Formula & System & Method & Remark & Ru impurity moment [Bohr magnetons] \\
\hline
Ru at the Σ17 (410)[001] symmetric-tilt GB of fcc Cu & dopant on Cu site, 3.79 dopant atoms/nm² & LDA & the functionals differ on the solute's moment & 0.00 \\